First-principles data

We ran CCSD(T)//PBE0-D3(BJ) on the gas-phase reaction Sc(OiPr)3 → ScH(OiPr)2 + Me2CO (remark: not checked against measurements) and found that its ΔrH(298 K) is 237.6 kJ/mol.